DFT results

hashemite (BaCrO4); r2SCAN shifted to the HSE06 gap; direct-transition absorption onset at α = 1 × 10⁴ cm⁻¹ 4.41 eV; calculated absorption onset relative to the band gap 0.02 eV; direct-transition absorption onset at α = 10 × 10⁴ cm⁻¹ 4.47 eV; direct absorption coefficient at 589 nm 0.00 per μm; ideal solar conversion efficiency of a 0.5 micron thick PV cell without phonon-assisted absorption 0.0 %
C19H17NO2 (space group P-1); r2SCAN+rVV10 shifted to the HSE06 gap; direct-transition absorption onset at α = 1 × 10⁴ cm⁻¹ 4.65 eV; calculated absorption onset relative to the band gap 0.04 eV; direct-transition absorption onset at α = 10 × 10⁴ cm⁻¹ 5.63 eV; direct absorption coefficient at 589 nm 0.00 per μm; ideal solar conversion efficiency of a 0.5 micron thick PV cell without phonon-assisted absorption 0.0 %
ErAsO4 (space group I41/amd); r2SCAN shifted to the HSE06 gap (remark: 4f levels left out); direct-transition absorption onset at α = 1 × 10⁴ cm⁻¹ 6.41 eV; calculated absorption onset relative to the band gap 0.35 eV; direct-transition absorption onset at α = 10 × 10⁴ cm⁻¹ 7.23 eV; direct absorption coefficient at 589 nm 0.00 per μm; ideal solar conversion efficiency of a 0.5 micron thick PV cell without phonon-assisted absorption 0.0 %
NaSb(SO4)2 (space group C2/m); r2SCAN shifted to the HSE06 gap; direct-transition absorption onset at α = 1 × 10⁴ cm⁻¹ 4.84 eV; calculated absorption onset relative to the band gap 0.08 eV; direct-transition absorption onset at α = 10 × 10⁴ cm⁻¹ 4.85 eV; direct absorption coefficient at 589 nm 0.00 per μm; ideal solar conversion efficiency of a 0.5 micron thick PV cell without phonon-assisted absorption 0.0 %